Simulation summary

Formula, Symmetry, Case, Method, Remark, Result
α-cristobalite SiO2(101) with 4.9 single silanols per nm², -, "etch step (*O)3Si(OH) + COF2(g) → (*O)3SiF + COF(OH)(g) (COF2 replacing OH), 1.63 nm² cell", r2SCAN+rVV10, -, Bader charge on the reacting Si atom in the transition state 3.37 e; Bader charge on the reacting O atom in the transition state -1.30 e; Bader charge on the reacting C atom in the transition state 2.33 e; Bader charge on the reacting F atom in the transition state -0.66 e
tetragonal Sc2BC2, "I4/mmm, #139", r²SCAN geometry, r2SCAN, -, ballistic conductance per unit area across the (001) plane 0.594 ×10¹⁵ S/m²; ballistic conductance per unit area across the (100) plane 0.372 ×10¹⁵ S/m²; ballistic conductance per unit area across the (110) plane 0.394 ×10¹⁵ S/m²; ballistic conductance per unit area across the (101) plane 0.417 ×10¹⁵ S/m²; ballistic conductance per unit area across the (111) plane 0.422 ×10¹⁵ S/m²
amorphous InGaZnO4 of low density (5.53 g/cm³), -, "O atom (neighbours Ga at 1.85 Å (which has 4 O), Ga at 1.87 Å (4 O), Zn at 1.96 Å (4 O)), defect-free, quenched sample 4, 1 eV broadening, energy scale calibrated to ZnO's measured peak", LAK with a full core hole on r2SCAN geometries, not checked against measurements; a learned potential made the glass, "O K-edge XANES peak height (absolute cross section, peak 1 of 2) 1.04 Mb; absolute height of the 2nd of 2 peaks in the oxygen K-edge absorption spectrum 0.59 Mb"
"monoclinic ZrO2 (P21/c) alloyed with Ba and Ta at 3.12% and 6.25% of the metal sites, respectively", -, "stress-free, Zr29Ta2BaO64 SQS supercell, one configuration", r2SCAN+rVV10, not checked against measurements, shortest axis of the pseudocubic unit cell 5.140 Å; length of the middle pseudocubic axis 5.246 Å; maximum pseudocubic lattice parameter 5.284 Å
tetragonal LaIr2B2C, "I4/mmm, #139", r²SCAN geometry, r2SCAN+SOC, -, average carrier speed at the Fermi level 5.56 ×10⁵ m/s
an isolated pair of neutral P and La atoms, -, "lowest electronic state found, classical scattering by the repulsive part of the potential, by centre-of-mass energy", scalar-relativistic r2SCAN, not checked against measurements, σMT(E = 100 eV) 4.58 Å²; σMT(E = 300 eV) 2.70 Å²; σMT(E = 1000 eV) 1.32 Å²; σMT(E = 3000 eV) 0.632 Å²
gas-phase ion-pair formation e⁻ + MoCpMe → MoCp⁺ + CH3⁻ + e⁻, -, -, PBE0-D3(BJ)//ωB97X-D3(BJ), not checked against measurements, "Eth (thermochemical, 0 K) 8.85 eV"
the reaction Al(CH3)3* → Al(CH3)2* + CH3* on Al/Ni-terminated NiAl(110) precovered with 1.2 acac per nm², -, "1.64 nm² cell, acac: acetylacetonate", optB88-vdW//rev-vdW-DF2, the same calculation in rev-vdW-DF2 missed its lab check on clean surfaces' barriers; the clean surface's cell may differ in width, "transition-state energy relative to that on the clean surface, both referenced to the gas phase -0.13 eV"
vapor-phase C2N2 splitting into two neutral CN species, -, parent molecule: cyanogen, PBE0-D3(BJ)//ωB97X-D3(BJ), not checked against measurements, BDE(0 K) 6.24 eV
transition state of the gas-phase abstraction Ru(EtCp)(dmpd) + H → Ru(cyclo[C(CH2CH2)CHCHCHCH])(dmpd) + H2, -, "doublet path; dmpd: 2,4-dimethylpentadienyl", ωB97X-D3(BJ), -, C···H separation in the bond undergoing cleavage 1.39 Å; Mayer bond order of the breaking C–H bond 0.44; H–H bond-forming distance 0.93 Å; forming H···H Mayer bond order 0.55
a-InGaZnO (In:Ga:Zn = 1:1:2), -, "In atom (bonded to 4 O and 1 H; to 5 O without the defect; 1.90 Å from the defect) at an O vacancy holding two H (charge +2; as one H on metal and a hydroxyl; the missing O was bonded to 2 In and 2 Zn; nearest metals Zn at 1.8 Å, In at 2.1 Å, In at 2.4 Å, Zn at 3.0 Å and Ga at 3.4 Å)", LAK on r2SCAN geometries, "such values missed their lab check, which had only other elements; a learned potential made the glass", C_Q (e²qQ/h) of ¹¹⁵In 162 MHz
gas-phase reaction Zr(NMe2)4 + NH3 → Zr(NH2)(NMe2)3 + HNMe2, -, -, transition-state theory on PBE0-D3(BJ), not checked against measurements; the saddle lies below the separated products; the barrier from the reactants' complex may be much higher, log10 of the reaction frequency per molecule (s⁻¹) in 100 Pa of co-reactant at 200 °C 0.7; log10 of the reaction frequency per molecule (s⁻¹) in 100 Pa of co-reactant at 300 °C 1.0; log10 of the reaction frequency per molecule (s⁻¹) in 100 Pa of co-reactant at 400 °C 1.2
Mo(111) with adsorbed SiH3F, -, -, r2SCAN+rVV10//rev-vdW-DF2, "the same calculation in rev-vdW-DF2 missed its lab check on binding energies; some starts fell apart, so it may be short-lived", harmonic Gibbs free energy of adsorption at 10 Pa and 200 °C -0.61 eV; harmonic Gibbs free energy of adsorption at 10 Pa and 300 °C -0.37 eV; harmonic Gibbs free energy of adsorption at 10 Pa and 400 °C -0.13 eV
W adatom on Si-terminated W5Si3-type W5Si3(100), -, "lowest-energy termination, no surface reconstruction", PBEsol, the same calculation in r2SCAN missed its lab check on pure metals' adatoms; a lower path may exist, "barrier height for migration crosswise to [001] 2.11 eV; ΔEf + ΔEm for diffusive transport perpendicular to [001], stoichiometric crystal at 300 °C 2.92 eV"
wurtzite beryllium oxide, "P6_3mc, #186", "substitutional boron on the beryllium site (BBe), +1 charge state, 1 × 10²⁰ defects per cm³, excluding phonon scattering by free carriers", PBEsol (partly with r2SCAN force constants) + T-matrix and Boltzmann transport, the same calculation in r2SCAN missed its lab check on dopants that give free carriers; the defect's scattering is probably a little low, mode-averaged phonon-defect scattering rate at ν = 3 THz 0.044 ns⁻¹; mode-averaged phonon-defect scattering rate at ν = 4 THz 0.18 ns⁻¹; mode-averaged phonon-defect scattering rate at ν = 6 THz 1.4 ns⁻¹; mode-averaged phonon-defect scattering rate at ν = 8 THz 6.3 ns⁻¹; mode-averaged phonon-defect scattering rate at ν = 12 THz 44 ns⁻¹; mode-averaged phonon-defect scattering rate at ν = 16 THz 88 ns⁻¹
second transition state in the aqueous oxidation of the Si-Sn bond of SiH2(OH)-SnH3 (a cluster model of SiGeSn) by H2O2, -, "3 further explicit waters, etchant at 1 mol/L, multistep oxidation; at this point: Sn-O forms, O-O breaks and H transfer", B3LYP-D4/C-PCM, -, length of the Si–Sn bond to the leaving group 3.373 Å; magnitude of the unstable-mode frequency 251 1/cm